Simulation summary

| formula | space group | system | functional | result |
|---|---|---|---|---|
| diarsenic triselenide | C2/m, no. 12 | atomically thin sheet, 2 layers | PBE+D3(BJ) | mean distance to the nearest neighbour 2.530 Å; height between the outermost atoms 12.43 Å; mean spacing of the layers 6.618 Å |
| PtCoO2 (11-20) surface | R-3m, no. 166 | 8.4 Å film | DFT (PBEsol) | mean distance to the nearest neighbour 1.889 Å; distance between the film's outermost nuclei 6.998 Å; shortest distance between two atoms 1.837 Å |
| AgCuAl2O4 | P-6m2 | (11-20) surface, 7.3 Å film | DFT (PBE) | mean distance to the nearest neighbour 1.880 Å; distance between the film's outermost nuclei 6.090 Å; shortest distance between two atoms 1.782 Å |
| Ni2GeSi | Pmn21 | (100) surface, 10.2 Å film | DFT (PBE) | mean distance to the nearest neighbour 2.302 Å; distance between the film's outermost nuclei 8.645 Å; shortest distance between two atoms 2.242 Å |
| AgIn | C2/m | (100) surface, 11.9 Å film | DFT (r2SCAN) | mean distance to the nearest neighbour 2.932 Å; distance between the film's outermost nuclei 10.39 Å; shortest distance between two atoms 2.838 Å |
| CoMnAs2 | Pmn21 | (100) surface, 3.4 Å film | DFT (PBE) | mean distance to the nearest neighbour 2.365 Å; distance between the film's outermost nuclei 2.490 Å; shortest distance between two atoms 2.365 Å |
| SrAl4 (100) surface | I4/mmm, no. 139 | 8.8 Å film | DFT (PBEsol) | mean distance to the nearest neighbour 2.794 Å; distance between the film's outermost nuclei 6.983 Å; shortest distance between two atoms 2.610 Å |
| ordered Cd0.25Zn0.75S | - | (11-20)-cut slab, about 8 Å thick (on the ordered crystal's own axes), with Te for the outermost S | DFT (PBE) | mean distance to the nearest neighbour 2.344 Å; height between the outermost atoms 7.609 Å; distance from a replaced site to the nearest atom of the rest of the film 2.584 Å |
| NiSi2 | Fm-3m | (110) surface, 3.8 Å film | DFT (PBEsol) | mean distance to the nearest neighbour 2.291 Å; distance between the film's outermost nuclei 2.029 Å; shortest distance between two atoms 2.291 Å |
| ordered Hf0.5Zr0.5O2 (100) surface | P2_1, no. 4 | 5.1 Å film | DFT (PBE) | mean distance to the nearest neighbour 2.005 Å; distance between the film's outermost nuclei 4.236 Å; shortest distance between two atoms 1.936 Å |
| rhombohedral lanthanum gallium oxide (11-20) surface | R-3c, no. 167 | 11.1 Å film | DFT (PBEsol) | mean distance to the nearest neighbour 2.026 Å; distance between the film's outermost nuclei 10.22 Å; shortest distance between two atoms 1.886 Å |
| TiTaRu2 (110) surface | P4/mmm, no. 123 | 4.4 Å film | DFT (PBE) | mean distance to the nearest neighbour 2.565 Å; distance between the film's outermost nuclei 2.169 Å; shortest distance between two atoms 2.562 Å |